Simulation summary

| compound | space group | functional | result |
|---|---|---|---|
| tetragonal Ca2Rh4InSn3 | P-4m2 | r2SCAN | optical dielectric constant (real part, 633 nm) -7.7; imaginary part of the relative permittivity at 633 nm 14 |
| tetragonal ScPd2In4 | P4/mmm | r2SCAN | width of the photon-energy range with hyperbolic dispersion 0.00 eV; average interband ε₂ between 800 and 2500 nm 31 |
| hexagonal AcHBr2 | P6_3/mmc | r2SCAN+rVV10 | E_form -1.85 eV per atom |
| orthorhombic LuThPt2 | Amm2 | r2SCAN | λ_dip (reflectance) 560 nm; reflectance at the dip 38 % |
| hexagonal CoAuS2 | P6_3/mmc | r2SCAN | theoretical direct band gap with SOC 1.16 eV |
| Rb3AcPu2S6 | C2/m | r2SCAN+rVV10 shifted to the HSE06 gap | theoretical absorption onset energy minus bandgap 0.47 eV; threshold energy for direct absorption of 10 per micrometer 3.88 eV; direct contribution to the absorption coefficient at 589 nm 0.00 per μm; limiting efficiency of a 0.5-micrometre-thick solar cell based on the direct absorption spectrum 7.0 % |
| monoclinic LuY3S4 | C2/m | r2SCAN | Im ε_inter at ħω = 3 eV 1.2; Im ε_inter at ħω = 5 eV 2.9 |
| TaMnGaC | P63mc | r2SCAN | mean atoms-in-molecules (AIM) basin volume for Ta 13.4 Å^3; mean atoms-in-molecules (AIM) basin volume for Mn 10.5 Å^3; mean atoms-in-molecules (AIM) basin volume for Ga 18.1 Å^3; mean atoms-in-molecules (AIM) basin volume for C 10.9 Å^3 |